Compound, Space group, System, Theory, Formation enthalpy [eV]
HfTiO₄, Pmc2₁, "neutral missing oxygen atom (V_{O}) (next to 2 Ti), 24-atom cell, chemical potentials of the pure elements", DFT-PBEsol, 6.0